Task: estimate the PET-MAD-S 1.6 (machine-learned potential) result for tetragonal HfSiS [#129].
Answer: K_0 136 GPa

Q: What does rVV10 give for C7H8N4Se [P21]?
A: The K_0 is 13 GPa.

Task: estimate the SevenNet-l3i5 (machine-learned potential) result for FeIr2Rh [I-4m2].
Answer: K_0 263 GPa

Q: What does EAM (force field) give for tetragonal Ti2CoCu [#139]?
A: The K_0 is 120 GPa.

Task: estimate the DFT-r2SCAN result for trigonal Zr3TiC2Ga2 [#156] (in the Zr3TiC2Sn2 lattice).
Answer: K_0 100 GPa

Q: What does PET-OMat-S (machine-learned potential) give for Ru6AlSi [P4/mmm]?
A: The K_0 is 231 GPa.

Task: estimate the DFT-PBEsol result for Ti6Ga2C [P4/mmm].
Answer: K_0 142 GPa

Q: What does PET-OMat-S (machine-learned potential) give for trigonal MoPt3Si5 [#156]?
A: The K_0 is 151 GPa.

Q: What does PET-MAD-S 1.6 (machine-learned potential) give for rhombohedral Ta3Sc2S6 [#155]?
A: The K_0 is 111 GPa.

Q: What does DFT-PBEsol give for monoclinic Ba4Au2AsP [#10]?
A: The K_0 is 29 GPa.

Q: What does PET-OMAD-S+D3(BJ) (machine-learned potential) give for monoclinic WMo2S2Se4 [#8]?
A: The K_0 is 74 GPa.

Q: What does DFT-r2SCAN give for Mn4CuTe8 [F-43m]?
A: The K_0 is 39 GPa.

Task: estimate the MACE-MPA-0 (machine-learned potential) result for Ba3La6CoIr2 [P-31m].
Answer: K_0 24 GPa

Q: What does MACE-MPA-0 (machine-learned potential) give for orthorhombic Mo5Cr3 [#65]?
A: The K_0 is 320 GPa.

Task: estimate the DFT-r2SCAN result for NbWAl10 [P312].
Answer: K_0 129 GPa

Q: What does DFT-PBEsol give for rhombohedral HgAsP [#160]?
A: The K_0 is 25 GPa.